First-principles data

Compound	Symmetry	Case	Method	Remark	Result
tetragonal SrPtGe3	I4mm	-	r2SCAN meta-GGA	-	volume 20.6 Å³/atom
trigonal TiIrCuAl5	P3m1	+3% isotropic strain within the (0001) plane	HSE06 hybrid DFT	-	calculated band gap 0.00 eV
Rb4Al5In	Imm2	+2% biaxial strain in the (001) plane	r2SCAN meta-GGA	-	calculated smallest direct gap 0.474 eV
Ni4Si	P4/nmm	on the lattice of Pt4Si	GGA-PBEsol	-	net magnetic moment 0.23 μB/atom
trigonal MoSiO2	P3m1	-	rev-vdW-DF2	-	density of states within about 0.2 eV of the Fermi level 0.367 states/eV per atom; mean Fermi velocity 5.290 10⁵ m/s
hcp Cu	P63/mmc	-	r2SCAN meta-GGA	-	density of states within about 0.2 eV of the Fermi level 0.308 states/eV per atom; mean Fermi velocity 10.46 10⁵ m/s
rhombohedral ordered ScIn0.5Ga0.5O3	R3	R3 atomic arrangement with 67% mixed pairs	r2SCAN meta-GGA	-	volume 12.3 Å³/atom
rhombohedral NiAg2Mn2O6	R-3	-	HSE06 hybrid DFT	not the ground state	formation energy -1.20 eV/atom